First-principles data

ordered Sr0.5Ca0.5PdO3 [Amm2], uniaxially strained by -2.4% along [010] / DFT-PBEsol (remark: doubtful) / average electron effective mass: 1.50 m_e
Pb4SnS4Te [I4mm], ε = +1% along [100], all other strain components zero / DFT (r2SCAN) / average electron effective mass: 0.23 m_e
HfTiMo2O10 [P-1] / hybrid DFT (HSE06) / average electron effective mass: 0.99 m_e
Mg2TaN3 [C2/c], -1.5% uniaxial strain along [010] / DFT (r2SCAN) / average electron effective mass: 0.61 m_e
Al3Ga3S6TeSe2 [Cm], +1% biaxial strain parallel to (001) / TASK / average electron effective mass: 0.45 m_e
C6H17AsN2O5 [P-1] / PBEsol+D3(BJ) / average electron effective mass: 0.89 m_e
Mg3In2P4 [C2/c], at 6 GPa / DFT (r2SCAN) / average electron effective mass: 0.37 m_e
C2BiO3 [C2/m] / rev-vdW-DF2 (remark: doubtful) / average electron effective mass: 1.93 m_e
ordered Ba0.5Sr0.5TiSn2O6 [I4mm], +2% biaxial strain parallel to (001) / DFT-PBEsol (remark: doubtful) / average electron effective mass: 0.76 m_e
C8H4N2S2 [P21/c] / r²SCAN+D4 (remark: doubtful) / average electron effective mass: 3.83 m_e
SnSi5C6 [P-4m2] / DFT (LDA) (remark: doubtful) / average electron effective mass: 0.29 m_e
C26H10F2N4S2 [P-1], under 2 GPa / rVV10 / average electron effective mass: 0.94 m_e
Sr2MgH6 [P-3m1] / DFT (LDA) (remark: doubtful) / average electron effective mass: 0.39 m_e
Ba2MgSeO6 [Fm-3m] / DFT-PBEsol / average electron effective mass: 0.28 m_e
Pb2SiS4 [P21/m] / DFT-PBEsol / average electron effective mass: 0.33 m_e
C4H3F2N [Pbca], under 2 GPa / r²SCAN+D3(BJ) / average electron effective mass: 0.64 m_e
RbHgTlCl6 [P312], fixed CsHgTlCl6 cell / HSE12s / average electron effective mass: 0.84 m_e
ZrSSe [Pmn2_1] / r²SCAN+D3(BJ) / average electron effective mass: 0.68 m_e
Ba2SOCl2 [C2] / rSCAN / average electron effective mass: 1.02 m_e
CuAg2NbS3Te [Cc] / optPBE-vdW / average electron effective mass: 1.20 m_e
K2NiF4-type calcium orthogermanate [I4/mmm], +0.75% biaxial strain parallel to (100) / PBEsol+D3 / average electron effective mass: 0.41 m_e
Li2SiSeO6 [R3], on the lattice of Li2SiTeO6 / mBEEF / average electron effective mass: 0.80 m_e
BaGa2In2O7 [R32] / LAK / average electron effective mass: 0.44 m_e
BaLaNO [R3m], (0001)-plane biaxial strain: -2.4%, cell clamped out of plane / hybrid DFT (HSE06) / average electron effective mass: 0.54 m_e
Ag3AlGa2S6 [P31c], ε = +2.4% along [11-20], all other strain components zero / SG4 (remark: doubtful: the result may have an error that comes from the set-up or the analysis) / average electron effective mass: 0.13 m_e
Ga4Al3N3As4 [Imm2] / DFT (r2SCAN) / average electron effective mass: 0.09 m_e
carbon ditelluride (CTe2) [Pbcn], (001)-plane biaxial strain: +2.4%, cell clamped out of plane / HSE06+D3 (remark: doubtful) / average electron effective mass: 0.82 m_e
HfNF [R-3m] / TASK / average electron effective mass: 0.88 m_e
LuSF [R-3m], [0001], [11-20] shear strain component = +2.25% / DFT (r2SCAN) (remark: doubtful) / average electron effective mass: 0.55 m_e
C2N2S [Pbca] / DFT (r2SCAN) / average electron effective mass: 1.61 m_e
ordered Mg0.25Cd0.5Zn0.25Te [P-42m] / DFT-PBEsol / average electron effective mass: 0.09 m_e
niobium pentaiodide (NbI5) [P-1], under 4 GPa / DFT (LDA) (remark: doubtful) / average electron effective mass: 1.31 m_e